First-principles data

| Crystal | Symmetry | Functional | Remark | Formation enthalpy [eV atom⁻¹] |
|---|---|---|---|---|
| UPTe | I4/mmm | rVV10 | doubtful: it includes the strain energy of another functional's geometry | -0.7 |